Computed values

Task: estimate the RPBE ΔSCF on r2SCAN+rVV10 geometries result for an F atom (bonded to Ru of the surface; one of 3 alike) of reacted ClF3 (split into Cl (on Ru) and 3 × F (on Ru)) on O-precovered Ru(0001) (0.25 ML, hcp sites, 2×2) (coverage 0.99 per nm²) (remark: its lab check passed, but had no case like this; other products may be lower).
Answer: binding energy E_b of the fluorine 1s level with respect to the Fermi energy after calibration to one experimental line 682.08 eV

Task: estimate the r2SCAN ΔSCF on r2SCAN+rVV10 geometries result for an F atom (bonded to Si of the surface; one of 2 alike) of reacted XeF2 (split into Xe (with no bond to the surface) and 2 × F (on Si)) on silicon (100) surface in the 2×1 reconstruction with one fluorine atom bonded to each dimer atom (coverage 0.85 per nm²) (remark: its lab check passed, but had no case like this; other products may be lower).
Answer: F 1s XPS binding energy referred to the vacuum level of the surface before adsorption and calibrated to a single measured peak 692.10 eV

Q: What does PBEsol ΔSCF on r2SCAN+rVV10 geometries give for an F atom (bonded to C, and to Mo of the surface; F-C 1.45 Å, F-surface Mo 2.34 Å; one of 2 alike) of intact adsorbed hexafluorobutadiene on uncovered (110) face of molybdenum (coverage 0.89 per nm²) (remark: its lab check passed, but had no case like this; at best metastable, as a reacted form is lower)?
A: The binding energy E_b of the fluorine 1s level with respect to the Fermi energy after calibration to one experimental line is 685.88 eV.

Q: What does r2SCAN ΔSCF on r2SCAN+rVV10 geometries give for an F atom (bonded to Mo, and to Zn of the surface) of intact adsorbed MoF6 on bare amorphous InGaZnO4 (coverage 0.86 per nm²) (remark: its lab check passed, but had no case like this; one small patch, and a learned potential made the glass; partly dissociated, with a bond stretched by over 18%; a bond of the surface opens)?
A: The F 1s XPS binding energy referred to the vacuum level of the surface before adsorption and calibrated to a single measured peak is 690.89 eV.

Q: What does HSE06 ΔSCF on r2SCAN+rVV10 geometries give for an F atom (bonded to B) of intact adsorbed BF3 on monoclinic HfO2(-111) hydroxylated to 2.3 bridged and 2.3 terminal OH groups/nm² (coverage 0.76 per nm²) (remark: its lab check passed, but had no case like this)?
A: The F 1s XPS binding energy referred to the vacuum level of the surface before adsorption and calibrated to a single measured peak is 691.41 eV.

Task: estimate the r2SCAN ΔSCF on r2SCAN+rVV10 geometries result for an F atom (in F4Mo; bonded to Mo, and to Si of the surface) of reacted MoF6 (split into F4Mo (on Co and Si) and 2 × F (on Si)) on pristine CoSi2(111) terminated by a complete Si–Co–Si triple layer (coverage 0.91 per nm²) (remark: its lab check passed, but had no case like this; other products may be lower).
Answer: binding energy E_b of the fluorine 1s level with respect to the Fermi energy after calibration to one experimental line 685.59 eV

Task: estimate the r2SCAN ΔSCF on r2SCAN+rVV10 geometries result for a surface F atom (bonded to Al, and to In of the adsorbate; 0.1 Å below the adsorbate-free surface's top heavy atom; one of 2 alike) beside reacted InMe3 (split into C2H6In (on F) and CH3 (on Al)) on a-Al2O3 with F coverage of 7.2 nm⁻² (coverage 0.90 per nm²) (remark: its lab check passed, but had no case like this; one small patch, and a learned potential made the glass; the surface is metastable, as it has a lower form; other products may be lower).
Answer: F 1s XPS binding energy referred to the vacuum level of the surface before adsorption and calibrated to a single measured peak 692.60 eV

Q: What does RPBE ΔSCF on r2SCAN+rVV10 geometries give for an F atom (in F4W; bonded to W, and to Al of the surface) of reacted WF6 (split into F4W (on Al and Ru) and 2 × F (on Al and Ru)) on bare RuAl (110) substrate (coverage 1.00 per nm²) (remark: its lab check passed, but had no case like this; other products may be lower)?
A: The binding energy E_b of the fluorine 1s level with respect to the Fermi energy after calibration to one experimental line is 685.11 eV.

Q: What does PBEsol ΔSCF on r2SCAN+rVV10 geometries give for an F atom (bonded to Al; accepting 2 H bonds from O) of intact adsorbed AlMe2F on silanol-terminated SiO2 (α-cristobalite, (101) face) with 4.9 single ≡Si–OH sites per nm² (coverage 0.61 per nm²) (remark: its lab check passed, but had no case like this)?
A: The F 1s XPS binding energy referred to the vacuum level of the surface before adsorption and calibrated to a single measured peak is 691.15 eV.

Q: What does r2SCAN ΔSCF on r2SCAN+rVV10 geometries give for a surface F atom (bonded to Si; 0.9 Å below the surface's top heavy atom; one of 5 alike) of amorphous Si3N4 with 4.3 F and 4.3 NH per nm² (remark: its lab check passed, but had no case like this; one small patch, and a learned potential made the glass; the surface is metastable, as it has a lower form)?
A: The F 1s BE (vs. E_vac, one-point calibration to experiment) is 691.57 eV.

Q: What does r2SCAN ΔSCF on r2SCAN+rVV10 geometries give for an F atom (bonded to W, and to Ti of the surface; F-W 2.15 Å, F-surface Ti 1.94 Å) of intact adsorbed WF6 on pristine (001) facet of C54-type TiSi2 (coverage 0.64 per nm²) (remark: its lab check passed, but had no case like this; the thin slab distorts; the surface is metastable, as it has a lower form; at best metastable, as a reacted form is lower)?
A: The binding energy E_b of the fluorine 1s level with respect to the Fermi energy after calibration to one experimental line is 684.56 eV.

Task: estimate the r2SCAN ΔSCF on r2SCAN+rVV10 geometries result for an F atom (bonded to Ti of the surface; one of 2 alike) of reacted SF6 (split into F4S (with no bond to the surface) and 2 × F (on Ti)) on TiN(111) slab capped by a complete O plane in place of the next N plane, with one O–H bond per three capping O atoms (coverage 1.08 per nm²) (remark: its lab check passed, but had no case like this; an idealized termination; other products may be lower).
Answer: binding energy E_b of the fluorine 1s level with respect to the Fermi energy after calibration to one experimental line 684.75 eV